Relaxed structures from a DFT study of the reaction Cu* + MoF6(g) → [1 Mo in Cu's place, with 5 F adsorbed]* + CuF(g) at a top Cu atom (originally bonded to 1 O) on bare Cu2O(111)

They can include metastable forms and reference structures, such as a clean host or a free molecule. Learned potentials proposed many of the starting structures, and made any amorphous part.

A slab (Cu63F5MoO32), relaxed in r2SCAN+rVV10 with the first 48 atoms held:
101
Lattice="11.9648 0 0 -5.9824 10.3618 0 0 0 27.5" pbc="T T F"
O 3.5 1.739 6
O 9.482 1.739 6
O 0.509 6.92 6
O 6.491 6.92 6
Cu -1.04 2.603 6.627
Cu 4.942 2.603 6.627
Cu -4.031 7.784 6.627
Cu 1.951 7.784 6.627
Cu 3.378 0.077 6.687
Cu 9.361 0.077 6.687
Cu 2.124 2.662 6.716
Cu 8.107 2.662 6.716
Cu 0.387 5.258 6.687
Cu 6.369 5.258 6.687
Cu -0.867 7.843 6.716
Cu 5.116 7.843 6.716
O 0.505 3.472 7.111
O 6.487 3.472 7.111
O -2.486 8.653 7.111
O 3.496 8.653 7.111
Cu -2.011 4.684 7.224
Cu 3.971 4.684 7.224
Cu -5.002 9.865 7.224
Cu 0.98 9.865 7.224
O -0.15 0.395 8.472
O 5.833 0.395 8.472
O -3.141 5.576 8.472
O 2.841 5.576 8.472
Cu 0.05 3.676 8.914
Cu 6.032 3.676 8.914
Cu -2.941 8.857 8.914
Cu 3.041 8.857 8.914
Cu 1.334 1.229 9.211
Cu 4.325 1.218 9.158
Cu 7.316 1.229 9.211
Cu 10.307 1.218 9.158
Cu -1.658 6.41 9.211
Cu 1.334 6.399 9.158
Cu 4.325 6.41 9.211
Cu 7.316 6.399 9.158
Cu 2.772 3.872 9.252
Cu 8.754 3.872 9.252
Cu -0.219 9.053 9.252
Cu 5.763 9.053 9.252
O 2.842 2.11 9.836
O 8.824 2.11 9.836
O -0.149 7.291 9.836
O 5.833 7.291 9.836
O -0.216 3.918 10.737
O 5.663 3.882 10.694
O -3.21 9.005 10.739
O 2.699 8.957 10.738
Cu -0.211 2.174 11.376
Cu 5.695 2.165 11.419
Cu 7.168 4.72 11.415
Cu 4.21 9.836 11.371
Cu -4.69 9.876 11.416
Cu -1.733 4.721 11.459
Cu 1.302 4.738 11.474
Cu 4.199 4.737 11.506
Cu 2.751 7.24 11.486
Cu -3.249 7.3 11.465
Cu -1.746 9.897 11.45
Cu 1.255 9.885 11.457
Cu 8.69 2.147 11.661
Cu 2.803 2.167 11.668
Cu 5.728 7.228 11.666
Cu -0.278 7.329 11.666
O 11.72 0.393 11.912
O 5.731 0.426 12.088
O 8.69 5.559 12.093
O 2.751 5.566 12.221
O 8.523 2.231 13.477
O 2.823 2.269 13.499
Cu 4.499 3.163 13.535
Cu 6.869 3.182 13.499
Cu 5.702 5.245 13.541
O 5.644 7.144 13.495
O -0.397 7.392 13.501
Cu 11.305 0.631 13.674
Cu 1.187 3.041 13.739
Cu -0.378 5.583 13.716
Cu 4.161 8.176 13.744
Cu 1.18 8.277 13.722
Cu 8.644 0.425 13.814
Cu 2.691 0.476 13.787
Cu 10.145 3.038 13.809
Cu 7.13 8.156 13.785
Cu -1.954 8.287 13.779
Cu 5.85 0.872 13.876
Cu 8.359 5.218 13.877
O -0.304 3.889 14.237
O 2.688 9.05 14.246
O -3.434 9.134 14.293
F 10.659 1.004 15.279
F 6.233 1.558 15.58
F 7.953 4.543 15.579
F 4.348 3.174 16.108
Mo 6.164 3.586 16.062
F 5.606 5.365 16.094
O 6.93 3.148 17.461

A slab (Cu63F5MoO32), relaxed in r2SCAN+rVV10 with the first 48 atoms held:
101
Lattice="11.9648 0 0 -5.9824 10.3618 0 0 0 27.5" pbc="T T F"
O 3.5 1.739 6
O 9.482 1.739 6
O 0.509 6.92 6
O 6.491 6.92 6
Cu -1.04 2.603 6.627
Cu 4.942 2.603 6.627
Cu -4.031 7.784 6.627
Cu 1.951 7.784 6.627
Cu 3.378 0.077 6.687
Cu 9.361 0.077 6.687
Cu 2.124 2.662 6.716
Cu 8.107 2.662 6.716
Cu 0.387 5.258 6.687
Cu 6.369 5.258 6.687
Cu -0.867 7.843 6.716
Cu 5.116 7.843 6.716
O 0.505 3.472 7.111
O 6.487 3.472 7.111
O -2.486 8.653 7.111
O 3.496 8.653 7.111
Cu -2.011 4.684 7.224
Cu 3.971 4.684 7.224
Cu -5.002 9.865 7.224
Cu 0.98 9.865 7.224
O -0.15 0.395 8.472
O 5.833 0.395 8.472
O -3.141 5.576 8.472
O 2.841 5.576 8.472
Cu 0.05 3.676 8.914
Cu 6.032 3.676 8.914
Cu -2.941 8.857 8.914
Cu 3.041 8.857 8.914
Cu 1.334 1.229 9.211
Cu 4.325 1.218 9.158
Cu 7.316 1.229 9.211
Cu 10.307 1.218 9.158
Cu -1.658 6.41 9.211
Cu 1.334 6.399 9.158
Cu 4.325 6.41 9.211
Cu 7.316 6.399 9.158
Cu 2.772 3.872 9.252
Cu 8.754 3.872 9.252
Cu -0.219 9.053 9.252
Cu 5.763 9.053 9.252
O 2.842 2.11 9.836
O 8.824 2.11 9.836
O -0.149 7.291 9.836
O 5.833 7.291 9.836
O -0.223 3.927 10.738
O 5.672 3.873 10.687
O -3.199 8.996 10.742
O 2.686 8.958 10.739
Cu 5.642 2.134 11.41
Cu -0.211 2.18 11.377
Cu 7.166 4.774 11.403
Cu 4.203 9.834 11.37
Cu -4.684 9.872 11.408
Cu -1.743 4.723 11.479
Cu 1.295 4.749 11.479
Cu 4.22 4.721 11.537
Cu 2.737 7.24 11.491
Cu -3.243 7.301 11.501
Cu -1.746 9.886 11.487
Cu 1.244 9.89 11.478
Cu 8.719 2.129 11.655
Cu 2.808 2.159 11.666
Cu 5.736 7.229 11.663
Cu -0.254 7.309 11.668
O 11.722 0.391 11.899
O 5.723 0.414 12.152
O 2.759 5.561 12.22
O 8.694 5.567 12.154
Cu 6.876 3.18 13.32
O 8.538 2.218 13.469
O 2.813 2.254 13.491
O 5.645 7.159 13.487
O -0.384 7.373 13.504
Cu 4.511 3.138 13.557
Cu 5.73 5.248 13.558
Cu 11.312 0.623 13.664
Cu 1.178 3.021 13.74
Cu -0.369 5.564 13.729
Cu 4.163 8.19 13.739
Cu 1.191 8.265 13.733
Cu 8.671 0.41 13.81
Cu 2.69 0.462 13.782
Cu 10.17 3.011 13.809
Cu 7.135 8.162 13.782
Cu -1.942 8.271 13.777
Cu 6.004 0.93 13.92
Cu 8.387 5.06 13.92
O -0.297 3.875 14.273
O 2.69 9.043 14.278
O -3.421 9.123 14.298
F 10.676 0.986 15.278
F 6.508 1.631 15.633
F 8.034 4.274 15.633
F 4.395 3.11 15.84
F 5.695 5.363 15.836
Mo 6.216 3.561 16.209
O 6.492 3.404 17.825

A slab (Cu63F5MoO32), relaxed in r2SCAN+rVV10 with the first 48 atoms held:
101
Lattice="11.9648 0 0 -5.9824 10.3618 0 0 0 27.5" pbc="T T F"
O 3.5 1.739 6
O 9.482 1.739 6
O 0.509 6.92 6
O 6.491 6.92 6
Cu -1.04 2.603 6.627
Cu 4.942 2.603 6.627
Cu -4.031 7.784 6.627
Cu 1.951 7.784 6.627
Cu 3.378 0.077 6.687
Cu 9.361 0.077 6.687
Cu 2.124 2.662 6.716
Cu 8.107 2.662 6.716
Cu 0.387 5.258 6.687
Cu 6.369 5.258 6.687
Cu -0.867 7.843 6.716
Cu 5.116 7.843 6.716
O 0.505 3.472 7.111
O 6.487 3.472 7.111
O -2.486 8.653 7.111
O 3.496 8.653 7.111
Cu -2.011 4.684 7.224
Cu 3.971 4.684 7.224
Cu -5.002 9.865 7.224
Cu 0.98 9.865 7.224
O -0.15 0.395 8.472
O 5.833 0.395 8.472
O -3.141 5.576 8.472
O 2.841 5.576 8.472
Cu 0.05 3.676 8.914
Cu 6.032 3.676 8.914
Cu -2.941 8.857 8.914
Cu 3.041 8.857 8.914
Cu 1.334 1.229 9.211
Cu 4.325 1.218 9.158
Cu 7.316 1.229 9.211
Cu 10.307 1.218 9.158
Cu -1.658 6.41 9.211
Cu 1.334 6.399 9.158
Cu 4.325 6.41 9.211
Cu 7.316 6.399 9.158
Cu 2.772 3.872 9.252
Cu 8.754 3.872 9.252
Cu -0.219 9.053 9.252
Cu 5.763 9.053 9.252
O 2.842 2.11 9.836
O 8.824 2.11 9.836
O -0.149 7.291 9.836
O 5.833 7.291 9.836
O -0.128 3.921 10.736
O 5.658 3.894 10.709
O 2.716 8.904 10.738
O -3.282 9.029 10.731
Cu -0.205 2.21 11.43
Cu 5.717 2.16 11.368
Cu -1.66 4.694 11.408
Cu 7.2 4.674 11.376
Cu -3.261 7.291 11.388
Cu 1.263 9.844 11.408
Cu -4.76 9.929 11.39
Cu -1.775 9.888 11.4
Cu 4.18 9.858 11.363
Cu 1.361 4.736 11.507
Cu 4.201 4.739 11.504
Cu 2.772 7.208 11.54
Cu 8.693 2.131 11.662
Cu 2.825 2.202 11.674
Cu 5.699 7.069 11.67
Cu -0.271 7.28 11.67
O 11.648 0.447 11.946
O 8.745 5.517 11.948
O 5.739 0.411 11.986
O 2.791 5.546 12.303
O 2.88 2.248 13.516
O 8.526 2.175 13.487
Cu 4.54 3.201 13.482
O 5.589 6.9 13.492
O -0.417 7.329 13.509
Cu 6.907 3.176 13.555
Cu 2.668 0.433 13.699
Cu 8.623 0.364 13.729
Cu 1.236 3.012 13.744
Cu 8.297 5.587 13.713
Cu 4.148 8.018 13.745
Cu -1.983 8.24 13.69
Cu 1.163 8.222 13.696
Cu 5.634 10.239 13.679
Cu 5.624 0.731 13.794
Cu 10.129 3.005 13.757
Cu -0.384 5.52 13.755
Cu 7.043 8.027 13.807
O -3.487 9.074 14.145
O -0.303 3.796 14.199
O 2.692 8.995 14.159
Cu 5.764 5.136 14.29
F 7.535 5.801 15.323
F 5.618 9.435 15.258
F 5.398 1.108 15.596
Mo 5.457 3.121 15.89
F 4.989 4.939 16.263
O 7.025 3.067 16.434
F 3.946 2.712 16.889

A slab (Cu63F5MoO32), relaxed in r2SCAN+rVV10 with the first 48 atoms held:
101
Lattice="11.9648 0 0 -5.9824 10.3618 0 0 0 27.5" pbc="T T F"
O 3.5 1.739 6
O 9.482 1.739 6
O 0.509 6.92 6
O 6.491 6.92 6
Cu -1.04 2.603 6.627
Cu 4.942 2.603 6.627
Cu -4.031 7.784 6.627
Cu 1.951 7.784 6.627
Cu 3.378 0.077 6.687
Cu 9.361 0.077 6.687
Cu 2.124 2.662 6.716
Cu 8.107 2.662 6.716
Cu 0.387 5.258 6.687
Cu 6.369 5.258 6.687
Cu -0.867 7.843 6.716
Cu 5.116 7.843 6.716
O 0.505 3.472 7.111
O 6.487 3.472 7.111
O -2.486 8.653 7.111
O 3.496 8.653 7.111
Cu -2.011 4.684 7.224
Cu 3.971 4.684 7.224
Cu -5.002 9.865 7.224
Cu 0.98 9.865 7.224
O -0.15 0.395 8.472
O 5.833 0.395 8.472
O -3.141 5.576 8.472
O 2.841 5.576 8.472
Cu 0.05 3.676 8.914
Cu 6.032 3.676 8.914
Cu -2.941 8.857 8.914
Cu 3.041 8.857 8.914
Cu 1.334 1.229 9.211
Cu 4.325 1.218 9.158
Cu 7.316 1.229 9.211
Cu 10.307 1.218 9.158
Cu -1.658 6.41 9.211
Cu 1.334 6.399 9.158
Cu 4.325 6.41 9.211
Cu 7.316 6.399 9.158
Cu 2.772 3.872 9.252
Cu 8.754 3.872 9.252
Cu -0.219 9.053 9.252
Cu 5.763 9.053 9.252
O 2.842 2.11 9.836
O 8.824 2.11 9.836
O -0.149 7.291 9.836
O 5.833 7.291 9.836
O 5.613 3.855 10.69
O -0.096 3.95 10.738
O 2.708 8.939 10.738
O -3.275 9.022 10.744
Cu 5.71 2.122 11.362
Cu -0.184 2.231 11.414
Cu -1.649 4.699 11.4
Cu 7.134 4.678 11.377
Cu -3.239 7.276 11.367
Cu -4.746 9.947 11.381
Cu 1.246 9.859 11.428
Cu 4.187 9.858 11.389
Cu 1.383 4.779 11.529
Cu 4.206 4.758 11.524
Cu -1.784 9.873 11.458
Cu 2.802 7.266 11.569
Cu 8.682 2.138 11.66
Cu 2.814 2.156 11.671
Cu 5.752 7.201 11.686
Cu -0.293 7.33 11.664
O 11.661 0.468 11.934
O 8.723 5.49 11.895
O 5.723 0.394 12.053
O 2.808 5.609 12.317
O 2.884 2.222 13.507
O 8.555 2.23 13.485
Cu 4.559 3.116 13.466
Cu 6.921 3.199 13.5
O 5.616 7.101 13.517
O -0.412 7.357 13.498
Cu 8.621 0.419 13.732
Cu 1.264 3.029 13.713
Cu 10.169 3.043 13.709
Cu -0.354 5.547 13.705
Cu 8.338 5.764 13.655
Cu 4.095 8.122 13.667
Cu 1.156 8.269 13.704
Cu 5.713 10.282 13.669
Cu 2.68 0.425 13.82
Cu 5.685 5.202 13.769
Cu -1.974 8.246 13.805
Cu 5.691 0.771 13.861
O -0.265 3.829 14.157
O 2.667 9.061 14.211
Cu 7.061 8.078 14.284
O -3.396 9.113 14.428
F 7.797 6.408 15.244
F 5.818 9.426 15.247
F 5.553 1.256 15.649
Mo 5.587 3.314 15.872
F 5.015 5.152 15.922
O 7.187 3.406 16.313
F 4.18 2.936 17.034

A slab (Cu63F5MoO32), relaxed in r2SCAN+rVV10 with the first 48 atoms held:
101
Lattice="11.9648 0 0 -5.9824 10.3618 0 0 0 27.5" pbc="T T F"
O 3.5 1.739 6
O 9.482 1.739 6
O 0.509 6.92 6
O 6.491 6.92 6
Cu -1.04 2.603 6.627
Cu 4.942 2.603 6.627
Cu -4.031 7.784 6.627
Cu 1.951 7.784 6.627
Cu 3.378 0.077 6.687
Cu 9.361 0.077 6.687
Cu 2.124 2.662 6.716
Cu 8.107 2.662 6.716
Cu 0.387 5.258 6.687
Cu 6.369 5.258 6.687
Cu -0.867 7.843 6.716
Cu 5.116 7.843 6.716
O 0.505 3.472 7.111
O 6.487 3.472 7.111
O -2.486 8.653 7.111
O 3.496 8.653 7.111
Cu -2.011 4.684 7.224
Cu 3.971 4.684 7.224
Cu -5.002 9.865 7.224
Cu 0.98 9.865 7.224
O -0.15 0.395 8.472
O 5.833 0.395 8.472
O -3.141 5.576 8.472
O 2.841 5.576 8.472
Cu 0.05 3.676 8.914
Cu 6.032 3.676 8.914
Cu -2.941 8.857 8.914
Cu 3.041 8.857 8.914
Cu 1.334 1.229 9.211
Cu 4.325 1.218 9.158
Cu 7.316 1.229 9.211
Cu 10.307 1.218 9.158
Cu -1.658 6.41 9.211
Cu 1.334 6.399 9.158
Cu 4.325 6.41 9.211
Cu 7.316 6.399 9.158
Cu 2.772 3.872 9.252
Cu 8.754 3.872 9.252
Cu -0.219 9.053 9.252
Cu 5.763 9.053 9.252
O 2.842 2.11 9.836
O 8.824 2.11 9.836
O -0.149 7.291 9.836
O 5.833 7.291 9.836
O -0.151 3.837 10.727
O 5.614 3.97 10.71
O 2.702 8.947 10.732
O -3.273 9.04 10.738
Cu 7.213 4.707 11.314
Cu -3.158 7.278 11.316
Cu -0.249 2.112 11.416
Cu 5.688 2.239 11.372
Cu -1.624 4.694 11.45
Cu -4.753 9.912 11.45
Cu -1.761 9.917 11.358
Cu 1.258 9.887 11.396
Cu 4.175 9.861 11.397
Cu 4.113 4.785 11.496
Cu 2.658 7.247 11.506
Cu 1.243 4.758 11.571
Cu 2.699 2.131 11.66
Cu 8.754 2.296 11.652
Cu -0.353 7.177 11.664
Cu 5.575 7.426 11.667
O 5.743 0.467 11.917
O 8.777 5.514 11.933
O 11.647 0.376 12.073
O 2.678 5.601 12.296
O 2.551 2.228 13.47
O 8.716 2.512 13.466
Cu -1.457 3.156 13.55
Cu 7.869 6.197 13.45
O -0.587 7.154 13.484
O 5.268 7.619 13.497
Cu 0.876 3.129 13.571
Cu 5.241 0.574 13.669
Cu 4.154 3.105 13.733
Cu -0.286 5.268 13.743
Cu 0.789 8.341 13.732
Cu 8.444 0.726 13.752
Cu 7.138 3.394 13.759
Cu 5.471 5.817 13.792
Cu -2.15 8.068 13.807
Cu 3.717 8.545 13.758
Cu 2.566 0.426 13.915
Cu -0.343 0.764 13.878
Cu 6.895 8.348 13.91
O 5.567 4.098 14.244
O 2.181 9.376 14.162
O -3.524 9.052 14.416
F 4.466 0.796 15.246
F -0.411 1.387 15.611
O -0.237 5.24 15.812
F 1.535 3.242 15.961
F 9.774 3.42 15.979
Mo -0.317 3.544 15.966
F -0.35 2.958 17.715

A slab (Cu63F5MoO32), relaxed in r2SCAN+rVV10 with the first 48 atoms held:
101
Lattice="11.9648 0 0 -5.9824 10.3618 0 0 0 27.5" pbc="T T F"
O 3.5 1.739 6
O 9.482 1.739 6
O 0.509 6.92 6
O 6.491 6.92 6
Cu -1.04 2.603 6.627
Cu 4.942 2.603 6.627
Cu -4.031 7.784 6.627
Cu 1.951 7.784 6.627
Cu 3.378 0.077 6.687
Cu 9.361 0.077 6.687
Cu 2.124 2.662 6.716
Cu 8.107 2.662 6.716
Cu 0.387 5.258 6.687
Cu 6.369 5.258 6.687
Cu -0.867 7.843 6.716
Cu 5.116 7.843 6.716
O 0.505 3.472 7.111
O 6.487 3.472 7.111
O -2.486 8.653 7.111
O 3.496 8.653 7.111
Cu -2.011 4.684 7.224
Cu 3.971 4.684 7.224
Cu -5.002 9.865 7.224
Cu 0.98 9.865 7.224
O -0.15 0.395 8.472
O 5.833 0.395 8.472
O -3.141 5.576 8.472
O 2.841 5.576 8.472
Cu 0.05 3.676 8.914
Cu 6.032 3.676 8.914
Cu -2.941 8.857 8.914
Cu 3.041 8.857 8.914
Cu 1.334 1.229 9.211
Cu 4.325 1.218 9.158
Cu 7.316 1.229 9.211
Cu 10.307 1.218 9.158
Cu -1.658 6.41 9.211
Cu 1.334 6.399 9.158
Cu 4.325 6.41 9.211
Cu 7.316 6.399 9.158
Cu 2.772 3.872 9.252
Cu 8.754 3.872 9.252
Cu -0.219 9.053 9.252
Cu 5.763 9.053 9.252
O 2.842 2.11 9.836
O 8.824 2.11 9.836
O -0.149 7.291 9.836
O 5.833 7.291 9.836
O -0.148 3.84 10.727
O 5.614 3.971 10.712
O 2.703 8.942 10.732
O -3.273 9.045 10.738
Cu 7.213 4.709 11.314
Cu -3.162 7.282 11.315
Cu -0.25 2.113 11.412
Cu 5.691 2.239 11.369
Cu -1.757 9.916 11.358
Cu 1.261 9.886 11.396
Cu 4.172 9.861 11.398
Cu -1.62 4.697 11.45
Cu 4.112 4.772 11.51
Cu 2.665 7.246 11.519
Cu -4.754 9.912 11.452
Cu 1.246 4.76 11.573
Cu 2.697 2.142 11.659
Cu 8.747 2.293 11.652
Cu -0.349 7.182 11.664
Cu 5.587 7.431 11.667
O 5.746 0.468 11.915
O -3.186 5.518 11.928
O 11.646 0.378 12.07
O 2.682 5.598 12.305
O 2.548 2.241 13.469
O 8.71 2.511 13.465
Cu -1.464 3.156 13.55
Cu 7.878 6.191 13.455
O -0.58 7.155 13.484
O 5.283 7.625 13.497
Cu 0.869 3.134 13.578
Cu 5.241 0.6 13.663
Cu 4.155 3.118 13.731
Cu -0.3 5.269 13.744
Cu 0.801 8.337 13.733
Cu 8.445 0.722 13.754
Cu 7.137 3.401 13.761
Cu 5.48 5.823 13.797
Cu -2.141 8.072 13.806
Cu 3.725 8.542 13.755
Cu 2.567 0.437 13.908
Cu -0.352 0.77 13.874
Cu 6.912 8.354 13.907
O 2.191 9.372 14.169
O 5.568 4.105 14.255
O -3.51 9.064 14.415
F 4.468 0.854 15.237
F -0.426 1.384 15.607
O -0.252 5.244 15.818
F 1.521 3.247 15.946
F 9.759 3.422 15.981
Mo -0.333 3.548 15.961
F -0.352 2.955 17.707

A slab (Cu63F5MoO32), relaxed in r2SCAN+rVV10 with the first 48 atoms held:
101
Lattice="11.9648 0 0 -5.9824 10.3618 0 0 0 27.5" pbc="T T F"
O 3.5 1.739 6
O 9.482 1.739 6
O 0.509 6.92 6
O 6.491 6.92 6
Cu -1.04 2.603 6.627
Cu 4.942 2.603 6.627
Cu -4.031 7.784 6.627
Cu 1.951 7.784 6.627
Cu 3.378 0.077 6.687
Cu 9.361 0.077 6.687
Cu 2.124 2.662 6.716
Cu 8.107 2.662 6.716
Cu 0.387 5.258 6.687
Cu 6.369 5.258 6.687
Cu -0.867 7.843 6.716
Cu 5.116 7.843 6.716
O 0.505 3.472 7.111
O 6.487 3.472 7.111
O -2.486 8.653 7.111
O 3.496 8.653 7.111
Cu -2.011 4.684 7.224
Cu 3.971 4.684 7.224
Cu -5.002 9.865 7.224
Cu 0.98 9.865 7.224
O -0.15 0.395 8.472
O 5.833 0.395 8.472
O -3.141 5.576 8.472
O 2.841 5.576 8.472
Cu 0.05 3.676 8.914
Cu 6.032 3.676 8.914
Cu -2.941 8.857 8.914
Cu 3.041 8.857 8.914
Cu 1.334 1.229 9.211
Cu 4.325 1.218 9.158
Cu 7.316 1.229 9.211
Cu 10.307 1.218 9.158
Cu -1.658 6.41 9.211
Cu 1.334 6.399 9.158
Cu 4.325 6.41 9.211
Cu 7.316 6.399 9.158
Cu 2.772 3.872 9.252
Cu 8.754 3.872 9.252
Cu -0.219 9.053 9.252
Cu 5.763 9.053 9.252
O 2.842 2.11 9.836
O 8.824 2.11 9.836
O -0.149 7.291 9.836
O 5.833 7.291 9.836
O 5.59 4.02 10.672
O 2.668 8.918 10.741
O -3.171 9.003 10.748
O -0.174 3.8 10.751
Cu 4.232 9.78 11.279
Cu -1.722 10.009 11.326
Cu -0.15 2.051 11.379
Cu 5.655 2.316 11.394
Cu -1.694 4.635 11.411
Cu 7.141 4.776 11.369
Cu -3.183 7.277 11.413
Cu -4.672 9.829 11.445
Cu 1.248 9.948 11.357
Cu 4.106 4.795 11.502
Cu 2.683 7.221 11.535
Cu 1.295 4.657 11.55
Cu 8.565 2.041 11.663
Cu 2.786 2.051 11.678
Cu -0.231 7.058 11.662
Cu 5.695 7.434 11.661
O 11.725 0.297 11.972
O 5.762 0.574 11.954
O 8.731 5.511 11.986
O 2.69 5.567 12.331
Cu 6.846 3.328 13.425
Cu 5.644 5.567 13.368
Cu 10.654 0.401 13.532
O 2.868 2.012 13.524
O 8.229 2.057 13.491
O -0.317 6.838 13.499
O 5.572 7.477 13.498
Cu -0.411 9.85 13.498
Cu 4.287 3.214 13.631
Cu 1.146 2.671 13.726
Cu 2.975 0.177 13.769
Cu 9.918 2.706 13.843
Cu -0.435 5.024 13.77
Cu 8.337 5.508 13.782
Cu -4.703 8.163 13.76
Cu 3.985 8.358 13.84
Cu 8.281 0.269 13.944
Cu -1.775 7.884 13.886
Cu 1.078 7.976 13.898
O -0.435 3.31 14.322
O -3.174 8.861 14.412
O 2.433 8.948 14.558
O 5.552 4.128 14.693
F 7.832 5.298 15.579
F 7.176 2.918 16.341
F 5.528 6.215 16.334
Mo 6.186 4.487 16.425
F 4.696 3.746 17.189
F 6.931 4.848 18.087

A slab (Cu63F5MoO32), relaxed in r2SCAN+rVV10 with the first 48 atoms held:
101
Lattice="11.9648 0 0 -5.9824 10.3618 0 0 0 27.5" pbc="T T F"
O 3.5 1.739 6
O 9.482 1.739 6
O 0.509 6.92 6
O 6.491 6.92 6
Cu -1.04 2.603 6.627
Cu 4.942 2.603 6.627
Cu -4.031 7.784 6.627
Cu 1.951 7.784 6.627
Cu 3.378 0.077 6.687
Cu 9.361 0.077 6.687
Cu 2.124 2.662 6.716
Cu 8.107 2.662 6.716
Cu 0.387 5.258 6.687
Cu 6.369 5.258 6.687
Cu -0.867 7.843 6.716
Cu 5.116 7.843 6.716
O 0.505 3.472 7.111
O 6.487 3.472 7.111
O -2.486 8.653 7.111
O 3.496 8.653 7.111
Cu -2.011 4.684 7.224
Cu 3.971 4.684 7.224
Cu -5.002 9.865 7.224
Cu 0.98 9.865 7.224
O -0.15 0.395 8.472
O 5.833 0.395 8.472
O -3.141 5.576 8.472
O 2.841 5.576 8.472
Cu 0.05 3.676 8.914
Cu 6.032 3.676 8.914
Cu -2.941 8.857 8.914
Cu 3.041 8.857 8.914
Cu 1.334 1.229 9.211
Cu 4.325 1.218 9.158
Cu 7.316 1.229 9.211
Cu 10.307 1.218 9.158
Cu -1.658 6.41 9.211
Cu 1.334 6.399 9.158
Cu 4.325 6.41 9.211
Cu 7.316 6.399 9.158
Cu 2.772 3.872 9.252
Cu 8.754 3.872 9.252
Cu -0.219 9.053 9.252
Cu 5.763 9.053 9.252
O 2.842 2.11 9.836
O 8.824 2.11 9.836
O -0.149 7.291 9.836
O 5.833 7.291 9.836
O 5.616 3.981 10.7
O 2.685 8.926 10.744
O -0.192 3.809 10.751
O -3.182 8.956 10.751
Cu 4.249 9.783 11.282
Cu -1.726 9.958 11.322
Cu -0.17 2.061 11.376
Cu 5.664 2.271 11.411
Cu -1.705 4.645 11.431
Cu 7.154 4.74 11.426
Cu -3.191 7.235 11.438
Cu -4.684 9.784 11.448
Cu 1.246 9.921 11.366
Cu 1.294 4.677 11.499
Cu 4.134 4.787 11.491
Cu 2.694 7.221 11.516
Cu 8.564 2.036 11.649
Cu 5.676 7.444 11.646
Cu 2.802 1.993 11.666
Cu -0.192 7.041 11.661
O 11.739 0.309 11.969
O 5.751 0.52 11.963
O 8.733 5.493 12.073
O 2.693 5.561 12.286
Cu 10.676 0.383 13.538
O 2.791 1.838 13.497
O 8.265 2.041 13.466
Cu 5.606 5.668 13.533
O -0.251 6.808 13.495
O 5.556 7.546 13.468
Cu -0.449 9.821 13.521
Cu 6.832 3.223 13.555
Cu 2.961 0.034 13.841
Cu 1.117 2.562 13.767
Cu 9.941 2.692 13.845
Cu -0.375 5.005 13.788
Cu 7.269 8.13 13.8
Cu 4.167 2.978 13.885
Cu 8.289 5.455 13.867
Cu -1.724 7.805 13.934
Cu 1.104 7.975 13.928
Cu 3.97 8.376 13.894
Cu 8.302 0.271 13.976
O -0.419 3.295 14.334
O 5.469 4.084 14.548
O -3.144 8.725 14.491
O 2.429 8.964 14.62
F 7.82 5.267 15.669
F 7.085 2.832 16.27
F 5.432 6.119 16.313
Mo 6.118 4.407 16.439
F 4.549 3.641 17.063
F 6.771 4.652 18.164

A slab (Cu63F5MoO32), relaxed in r2SCAN+rVV10 with the first 48 atoms held:
101
Lattice="11.9648 0 0 -5.9824 10.3618 0 0 0 27.5" pbc="T T F"
O 3.5 1.739 6
O 9.482 1.739 6
O 0.509 6.92 6
O 6.491 6.92 6
Cu -1.04 2.603 6.627
Cu 4.942 2.603 6.627
Cu -4.031 7.784 6.627
Cu 1.951 7.784 6.627
Cu 3.378 0.077 6.687
Cu 9.361 0.077 6.687
Cu 2.124 2.662 6.716
Cu 8.107 2.662 6.716
Cu 0.387 5.258 6.687
Cu 6.369 5.258 6.687
Cu -0.867 7.843 6.716
Cu 5.116 7.843 6.716
O 0.505 3.472 7.111
O 6.487 3.472 7.111
O -2.486 8.653 7.111
O 3.496 8.653 7.111
Cu -2.011 4.684 7.224
Cu 3.971 4.684 7.224
Cu -5.002 9.865 7.224
Cu 0.98 9.865 7.224
O -0.15 0.395 8.472
O 5.833 0.395 8.472
O -3.141 5.576 8.472
O 2.841 5.576 8.472
Cu 0.05 3.676 8.914
Cu 6.032 3.676 8.914
Cu -2.941 8.857 8.914
Cu 3.041 8.857 8.914
Cu 1.334 1.229 9.211
Cu 4.325 1.218 9.158
Cu 7.316 1.229 9.211
Cu 10.307 1.218 9.158
Cu -1.658 6.41 9.211
Cu 1.334 6.399 9.158
Cu 4.325 6.41 9.211
Cu 7.316 6.399 9.158
Cu 2.772 3.872 9.252
Cu 8.754 3.872 9.252
Cu -0.219 9.053 9.252
Cu 5.763 9.053 9.252
O 2.842 2.11 9.836
O 8.824 2.11 9.836
O -0.149 7.291 9.836
O 5.833 7.291 9.836
O 5.62 3.989 10.696
O 2.682 8.94 10.727
O -3.257 9.006 10.736
O -0.135 3.811 10.752
Cu -3.161 7.244 11.322
Cu -1.781 9.962 11.334
Cu -0.194 2.085 11.437
Cu 5.67 2.269 11.367
Cu 7.2 4.709 11.368
Cu 4.175 9.81 11.415
Cu -4.735 9.899 11.409
Cu 1.238 9.903 11.373
Cu -1.627 4.647 11.47
Cu 1.311 4.699 11.52
Cu 4.107 4.758 11.486
Cu 2.696 7.231 11.49
Cu 2.844 1.991 11.689
Cu 8.791 2.258 11.662
Cu -0.451 7.219 11.66
Cu 5.585 7.295 11.676
O 5.734 0.508 11.897
O 11.66 0.326 12.05
O 8.78 5.484 11.97
O 2.689 5.592 12.288
Cu 1.565 2.802 13.448
O 8.755 2.386 13.491
Cu 7.952 6.265 13.488
O -0.742 7.214 13.489
O 5.338 7.358 13.526
Cu 5.33 0.124 13.648
Cu 2.685 0.621 13.584
Cu 4.042 2.716 13.556
Cu -1.467 3.042 13.643
Cu 8.516 0.572 13.686
Cu 7.096 3.171 13.696
Cu -0.304 5.444 13.734
Cu 5.518 5.528 13.746
Cu 0.768 8.273 13.715
Cu 3.774 8.296 13.661
Cu -0.08 0.767 13.828
Cu -2.297 8.194 13.916
Cu 6.841 8.342 13.885
O 2.274 9.2 14.035
O 5.458 3.773 14.118
O -3.693 9.305 14.282
O 0.147 3.766 14.4
F -0.997 9.636 15.18
F -0.084 1.365 15.557
F 1.99 2.903 16.14
F -1.682 3.415 16.199
Mo 0.2 3.398 16.356
O 0.427 4.961 16.878
F 0.044 2.483 17.941
